{"formula": "AgMgF5", "sg": "C2/c", "xc": "DFT-r2SCAN", "total magnetic moment per atom [μB per atom]": 0.00}
{"formula": "CsTlGe2I6", "sg": "R3", "xc": "DFT-HSE06", "computed min. direct gap [eV]": 1.37}
{"formula": "Zr2SiAsTe2", "sg": "P-4m2", "xc": "DFT-r2SCAN", "room-temperature resistivity [uOhm cm]": 18.2}
{"formula": "CsGeIBr2", "sg": "Amm2", "xc": "DFT-r2SCAN", "high-frequency dielectric constant": 6.27}